First-principles data

Crystal, Case, Functional, Remark, A_iso(¹⁷⁷Hf) [MHz], ¹⁷⁷Hf anisotropic hyperfine parameter b (A∥ = a + 2b) [MHz]
monoclinic HfO2, "C-vacancy pair (C_O–V_O), charge -1, spin 1/2, on the O site with 4 Hf at a mean 2.20 Å and the O site with 3 Hf at a mean 2.08 Å, about C1 symmetry, nucleus: Hf with 5 O at 2.06 to 2.30 Å and 1 C at 2.09 Å, 3.43 Å from the atom with the most spin", DD-PBE0 on HSE06 geometries, "hardly checked against measurements for such a metal; the orbital term is left out, and may be large; the isotropic part lacks core polarization", 16.4, 5.71